PbSn3Cs4Sb4 [P3m1], -2.4% biaxial strain in the (10-10) plane; r²SCAN; energy relative to the unstrained structure 5.478 meV per atom; average in-plane stress (tensile positive) -0.877 GPa